DFT-r2SCAN predicts that GaRhMnNb (F$\bar{4}$3m, No. 216) has a ħω_p (intraband, unscreened) of 2.56 eV, a ħω of the lowest plasmon of 16.11 eV, a percentage of solar radiation absorbed by an opaque slab of 45 %, a light transmittance τ$_{v}$ of a 10 nm layer of 17 % and a mean imaginary part of the interband dielectric function from 800 to 2500 nm of 32.
r2SCAN+rVV10 predicts that LaIrIn2Te (P4/mmm) has a ħω_p (intraband, unscreened) of 2.67 eV, a smallest eigenvalue of the unscreened plasma frequency tensor of 2.34 eV, a ħω of the lowest plasmon of 10.81 eV, a percentage of solar radiation absorbed by an opaque slab of 62 %, a light transmittance τ$_{v}$ of a 10 nm layer of 32 % and a width of the photon-energy range with hyperbolic dispersion of 0.00 eV.
DFT-r2SCAN predicts that ScMgZnAl (F-43m) has a ħω_p (intraband, unscreened) of 4.05 eV, a ħω of the lowest plasmon of 13.46 eV, a percentage of solar radiation absorbed by an opaque slab of 40 %, a light transmittance τ$_{v}$ of a 10 nm layer of 23 % and a mean imaginary part of the interband dielectric function from 800 to 2500 nm of 46.
r2SCAN+rVV10 gives ScY$_{3}$Te$_{4}$ (Cmmm, No. 65) a ħω_p (intraband, unscreened) of 5.21 eV, a ħω of the lowest plasmon of 16.10 eV, a LSPR quality factor −ε′/ε″ (λ = 633 nm) of 0.69, a percentage of solar radiation absorbed by an opaque slab of 44 %, a light transmittance τ$_{v}$ of a 10 nm layer of 78 % and a width of the photon-energy range with hyperbolic dispersion of 0.00 eV.
DFT-r2SCAN gives ZnAu$_{12}$Cu$_{3}$ (P4/mmm, No. 123) a ħω_p (intraband, unscreened) of 7.10 eV, a smallest eigenvalue of the unscreened plasma frequency tensor of 6.90 eV, a LSPR quality factor −ε′/ε″ (λ = 633 nm) of 2.4, a percentage of solar radiation absorbed by an opaque slab of 22 %, a light transmittance τ$_{v}$ of a 10 nm layer of 52 % and a width of the photon-energy range with hyperbolic dispersion of 0.00 eV.
DFT-r2SCAN predicts that CaPtSi3 (I4mm) has a ħω_p (intraband, unscreened) of 4.82 eV, a smallest eigenvalue of the unscreened plasma frequency tensor of 4.28 eV, a ħω of the lowest plasmon of 16.84 eV, a LSPR quality factor −ε′/ε″ (λ = 633 nm) of 0.19, a percentage of solar radiation absorbed by an opaque slab of 42 % and a light transmittance τ$_{v}$ of a 10 nm layer of 34 %.
DFT-r2SCAN predicts that RhMgP (Pnma, No. 62) has a ħω_p (intraband, unscreened) of 3.82 eV, a smallest eigenvalue of the unscreened plasma frequency tensor of 2.91 eV, a ħω of the lowest plasmon of 19.75 eV, a LSPR quality factor −ε′/ε″ (λ = 633 nm) of 0.16, a percentage of solar radiation absorbed by an opaque slab of 49 % and a light transmittance τ$_{v}$ of a 10 nm layer of 39 %.
DFT-r2SCAN predicts that Ga$_{3}$Nb$_{5}$ (I4/mcm, No. 140) has a ħω_p (intraband, unscreened) of 2.79 eV, a smallest eigenvalue of the unscreened plasma frequency tensor of 2.07 eV, a ħω of the lowest plasmon of 20.15 eV, a percentage of solar radiation absorbed by an opaque slab of 42 %, a light transmittance τ$_{v}$ of a 10 nm layer of 18 % and a width of the photon-energy range with hyperbolic dispersion of 0.00 eV.
DFT-r2SCAN gives ScZr2NiCu2Ga3 (Amm2) a ħω_p (intraband, unscreened) of 2.90 eV, a smallest eigenvalue of the unscreened plasma frequency tensor of 2.19 eV, a ħω of the lowest plasmon of 15.25 eV, a percentage of solar radiation absorbed by an opaque slab of 45 %, a light transmittance τ$_{v}$ of a 10 nm layer of 23 % and a width of the photon-energy range with hyperbolic dispersion of 0.00 eV.
DFT-r2SCAN gives ZnNi$_{3}$Ca$_{3}$ (Cmcm, No. 63) a ħω_p (intraband, unscreened) of 3.23 eV, a smallest eigenvalue of the unscreened plasma frequency tensor of 2.96 eV, a ħω of the lowest plasmon of 6.13 eV, a LSPR quality factor −ε′/ε″ (λ = 633 nm) of 0.25, a percentage of solar radiation absorbed by an opaque slab of 41 % and a light transmittance τ$_{v}$ of a 10 nm layer of 32 %.
DFT-r2SCAN gives Sn$_{2}$AuAgBa (I$\bar{4}$m2, No. 119) a ħω_p (intraband, unscreened) of 5.05 eV, a smallest eigenvalue of the unscreened plasma frequency tensor of 4.74 eV, a ħω of the lowest plasmon of 10.33 eV, a percentage of solar radiation absorbed by an opaque slab of 45 %, a light transmittance τ$_{v}$ of a 10 nm layer of 27 % and a width of the photon-energy range with hyperbolic dispersion of 0.00 eV.
DFT-r2SCAN predicts that Th$_{4}$P$_{3}$S (R$\bar{3}$m, No. 166) has a ħω_p (intraband, unscreened) of 5.10 eV, a ħω of the lowest plasmon of 12.78 eV, a LSPR quality factor −ε′/ε″ (λ = 633 nm) of 0.63, a percentage of solar radiation absorbed by an opaque slab of 43 %, a light transmittance τ$_{v}$ of a 10 nm layer of 71 % and a width of the photon-energy range with hyperbolic dispersion of 0.00 eV.
DFT-r2SCAN gives RhMo$_{4}$Nb$_{5}$ (P4/mmm, No. 123) a ħω_p (intraband, unscreened) of 4.92 eV, a smallest eigenvalue of the unscreened plasma frequency tensor of 4.06 eV, a ħω of the lowest plasmon of 11.16 eV, a LSPR quality factor −ε′/ε″ (λ = 633 nm) of 0.35, a percentage of solar radiation absorbed by an opaque slab of 33 % and a light transmittance τ$_{v}$ of a 10 nm layer of 18 %.
DFT-r2SCAN gives AlSc$_{3}$O (Cmmm, No. 65) a ħω_p (intraband, unscreened) of 2.61 eV, a smallest eigenvalue of the unscreened plasma frequency tensor of 2.48 eV, a ħω of the lowest plasmon of 9.44 eV, a percentage of solar radiation absorbed by an opaque slab of 48 %, a light transmittance τ$_{v}$ of a 10 nm layer of 25 % and a width of the photon-energy range with hyperbolic dispersion of 0.00 eV.
DFT-r2SCAN predicts that Sn$_{2}$Ni$_{2}$Ba (C2/m, No. 12) has a ħω_p (intraband, unscreened) of 3.91 eV, a smallest eigenvalue of the unscreened plasma frequency tensor of 3.39 eV, a ħω of the lowest plasmon of 11.27 eV, a LSPR quality factor −ε′/ε″ (λ = 633 nm) of 0.36, a percentage of solar radiation absorbed by an opaque slab of 46 % and a light transmittance τ$_{v}$ of a 10 nm layer of 44 %.
DFT-r2SCAN gives RuTiAs (Pnma, No. 62) a ħω_p (intraband, unscreened) of 2.57 eV, a smallest eigenvalue of the unscreened plasma frequency tensor of 2.22 eV, a ħω of the lowest plasmon of 22.25 eV, a percentage of solar radiation absorbed by an opaque slab of 45 %, a light transmittance τ$_{v}$ of a 10 nm layer of 19 % and a width of the photon-energy range with hyperbolic dispersion of 0.00 eV.
DFT-r2SCAN predicts that ZnPt$_{2}$Y$_{6}$ (Immm, No. 71) has a ħω_p (intraband, unscreened) of 1.72 eV, a smallest eigenvalue of the unscreened plasma frequency tensor of 1.64 eV, a ħω of the lowest plasmon of 12.29 eV, a LSPR quality factor −ε′/ε″ (λ = 633 nm) of 0.19, a percentage of solar radiation absorbed by an opaque slab of 43 % and a light transmittance τ$_{v}$ of a 10 nm layer of 29 %.
DFT-r2SCAN gives GaPtBa$_{2}$ (P2$_{1}$/m, No. 11) a ħω_p (intraband, unscreened) of 2.95 eV, a smallest eigenvalue of the unscreened plasma frequency tensor of 1.82 eV, a ħω of the lowest plasmon of 8.60 eV, a LSPR quality factor −ε′/ε″ (λ = 633 nm) of 0.16, a percentage of solar radiation absorbed by an opaque slab of 49 % and a light transmittance τ$_{v}$ of a 10 nm layer of 37 %.
DFT-r2SCAN gives In$_{4}$Au$_{3}$AgSr$_{2}$ (P$\bar{4}$m2, No. 115) a ħω_p (intraband, unscreened) of 5.04 eV, a smallest eigenvalue of the unscreened plasma frequency tensor of 3.66 eV, a ħω of the lowest plasmon of 9.70 eV, a LSPR quality factor −ε′/ε″ (λ = 633 nm) of 0.86, a percentage of solar radiation absorbed by an opaque slab of 31 % and a light transmittance τ$_{v}$ of a 10 nm layer of 33 %.
DFT-r2SCAN predicts that AlZn$_{2}$Ni$_{6}$ (P$\bar{6}$2m, No. 189) has a ħω_p (intraband, unscreened) of 5.03 eV, a smallest eigenvalue of the unscreened plasma frequency tensor of 4.36 eV, a ħω of the lowest plasmon of 14.76 eV, a LSPR quality factor −ε′/ε″ (λ = 633 nm) of 0.49, a percentage of solar radiation absorbed by an opaque slab of 34 % and a light transmittance τ$_{v}$ of a 10 nm layer of 29 %.
DFT-r2SCAN predicts that SrMgAg2Al2 (P-3m1) has a ħω_p (intraband, unscreened) of 5.40 eV, a smallest eigenvalue of the unscreened plasma frequency tensor of 2.08 eV, a ħω of the lowest plasmon of 10.43 eV, a LSPR quality factor −ε′/ε″ (λ = 633 nm) of 0.29, a percentage of solar radiation absorbed by an opaque slab of 35 % and a light transmittance τ$_{v}$ of a 10 nm layer of 24 %.
DFT-r2SCAN predicts that Au$_{5}$Pd$_{2}$Y (Pbam, No. 55) has a ħω_p (intraband, unscreened) of 4.15 eV, a smallest eigenvalue of the unscreened plasma frequency tensor of 3.51 eV, a LSPR quality factor −ε′/ε″ (λ = 633 nm) of 0.27, a percentage of solar radiation absorbed by an opaque slab of 39 %, a light transmittance τ$_{v}$ of a 10 nm layer of 28 % and a width of the photon-energy range with hyperbolic dispersion of 0.00 eV.
DFT-r2SCAN gives Rh$_{2}$CeSi (Cmcm, No. 63) a ħω_p (intraband, unscreened) of 2.57 eV, a smallest eigenvalue of the unscreened plasma frequency tensor of 2.08 eV, a percentage of solar radiation absorbed by an opaque slab of 44 %, a light transmittance τ$_{v}$ of a 10 nm layer of 20 % and a mean imaginary part of the interband dielectric function from 800 to 2500 nm of 36.
DFT-r2SCAN predicts that Cu$_{4}$Pt$_{5}$Co (P4/mmm, No. 123) has a ħω_p (intraband, unscreened) of 6.31 eV, a smallest eigenvalue of the unscreened plasma frequency tensor of 4.98 eV, a LSPR quality factor −ε′/ε″ (λ = 633 nm) of 0.70, a percentage of solar radiation absorbed by an opaque slab of 29 %, a light transmittance τ$_{v}$ of a 10 nm layer of 25 % and a width of the photon-energy range with hyperbolic dispersion of 0.00 eV.